We ran SOGGA on Ta incorporated on the Ir sublattice in CuAu-type NbIr (1-in-16 replacement) (remark: doubtful: it includes the strain energy of another functional's geometry) and found that its energy of substitution is 1.54 eV. We ran SCAN+rVV10 on Mg₂Zn₃S₄Se in Cm, No. 8 and found that its computed widest band gap in the vicinity of the Fermi level is 2.595 eV and its computed energy of the lowest unoccupied state relative to the highest occupied state is 2.595 eV.